- hexagonal Mo2Fe3Co [P6_3/mmc]: r2SCAN + SOC magneto-crystalline anisotropy energy density K_MCA -0.72 MJ/m³, magnetocrystalline anisotropy (MCA) -0.086 meV per magnetic atom
- tetragonal FeNiIr2 [I-4m2]: r2SCAN + SOC magneto-crystalline anisotropy energy density K_MCA 3.89 MJ/m³, magnetocrystalline anisotropy (MCA) 0.62 meV per magnetic atom, magnetocrystalline anisotropy field μ₀H_A 11 T, magnetic hardness parameter κ 2.44, theoretical limit of the magnetic energy product (BH)_max 163 kJ/m³
- Sc5MnRh6 [Immm]: r2SCAN + SOC magneto-crystalline anisotropy energy density K_MCA 0.013 MJ/m³, magnetocrystalline anisotropy (MCA) 0.016 meV per magnetic atom
- Pd14PtAg [Amm2]: r2SCAN + SOC magneto-crystalline anisotropy energy density K_MCA 0.98 MJ/m³, magnetocrystalline anisotropy (MCA) 0.099 meV per magnetic atom, magnetocrystalline anisotropy field μ₀H_A 9.0 T, magnetic hardness parameter κ 4.05, theoretical limit of the magnetic energy product (BH)_max 15 kJ/m³
- tetragonal NiRh4IrGa2 [P4/mmm]: r2SCAN + SOC magneto-crystalline anisotropy energy density K_MCA 1.95 MJ/m³, magnetocrystalline anisotropy (MCA) 1.3 meV per magnetic atom
- orthorhombic V5Cr [Cmmm]: r2SCAN + SOC magneto-crystalline anisotropy energy density K_MCA 0.0088 MJ/m³, magnetocrystalline anisotropy (MCA) 0.0011 meV per magnetic atom
- tetragonal Mn3CoNi12 [P4/mmm]: r2SCAN + SOC magneto-crystalline anisotropy energy density K_MCA 0.26 MJ/m³, magnetocrystalline anisotropy (MCA) 0.018 meV per magnetic atom, magnetocrystalline anisotropy field μ₀H_A 0.46 T, magnetic hardness parameter κ 0.40, theoretical limit of the magnetic energy product (BH)_max 344 kJ/m³
- orthorhombic Cs2CrI2Cl2 [Cmce]: r2SCAN + SOC magneto-crystalline anisotropy energy density K_MCA 0.0001 MJ/m³, magnetocrystalline anisotropy (MCA) 0.0001 meV per magnetic atom
- orthorhombic Mn2Zn6Ga [Fmmm]: r2SCAN + SOC magneto-crystalline anisotropy energy density K_MCA 0.015 MJ/m³, magnetocrystalline anisotropy (MCA) 0.0058 meV per magnetic atom
- orthorhombic Ti3Pd3Pt2 [Pmmm]: r2SCAN + SOC magneto-crystalline anisotropy energy density K_MCA 0.33 MJ/m³, magnetocrystalline anisotropy (MCA) 0.084 meV per magnetic atom
- hexagonal V4GaPN2 [P-6m2]: r2SCAN + SOC magneto-crystalline anisotropy energy density K_MCA 0.023 MJ/m³, magnetocrystalline anisotropy (MCA) 0.0065 meV per magnetic atom
- ZrFe6Ge6 [P6/mmm]: r2SCAN + SOC magneto-crystalline anisotropy energy density K_MCA -0.79 MJ/m³, magnetocrystalline anisotropy (MCA) -0.15 meV per magnetic atom
- rhombohedral Ti2NbFe9 [R-3m]: r2SCAN + SOC magneto-crystalline anisotropy energy density K_MCA 0.21 MJ/m³, magnetocrystalline anisotropy (MCA) 0.023 meV per magnetic atom, magnetocrystalline anisotropy field μ₀H_A 0.41 T, magnetic hardness parameter κ 0.39, theoretical limit of the magnetic energy product (BH)_max 293 kJ/m³
- tetragonal Ta2MoCo9 [P4/mmm]: r2SCAN + SOC magneto-crystalline anisotropy energy density K_MCA -0.072 MJ/m³, magnetocrystalline anisotropy (MCA) -0.0070 meV per magnetic atom
- hexagonal FeNiSi [P-62m]: r2SCAN + SOC magneto-crystalline anisotropy energy density K_MCA -0.095 MJ/m³, magnetocrystalline anisotropy (MCA) -0.020 meV per magnetic atom
- tetragonal SrCoPdGe2 [I-4m2]: r2SCAN + SOC magneto-crystalline anisotropy energy density K_MCA 0.0009 MJ/m³, magnetocrystalline anisotropy (MCA) 0.0006 meV per magnetic atom